First-principles data

| Compound | Symmetry | System | Functional | V/N [Å^3/atom] |
|---|---|---|---|---|
| Hf2Si | P-62m | - | HSE12 | 19.0 |
| AgAl5 | P-3m1 | - | GGA-PBEsol | 16.2 |
| ordered In0.5Al0.5P0.5As0.5 | P3m1 | uniaxially strained by +1.5% along [1-100] | r²SCAN | 24.4 |
| Fe2PtNi9 | Cmmm | uniaxially strained by +3% along [001] | GGA-PBEsol | 11.1 |
| Ba2SrCu3As3 | R32 | R32-type order, 67% pairs of dissimilar atoms | r²SCAN | 24.2 |
| ordered Hg0.2Cd0.8Se0.2Te0.8 | Cm | P = 4.5 GPa | HSE | 31.1 |
| ordered HgSe0.75Te0.25 | R3m | -1% biaxial strain parallel to (0001) | OFR2 | 30.2 |
| Ag2SbInSe4 | Ama2 | - | r²SCAN | 29.4 |